crystal  method  ideal work of separation [J/m²]  shortest film–substrate distance [Å]  interface dipole potential step ΔV [eV]
Fd-3m La2Hf2O7(110) on Cc Ga2Se3(010)  r²SCAN+rVV10  0.76  1.84  -1.20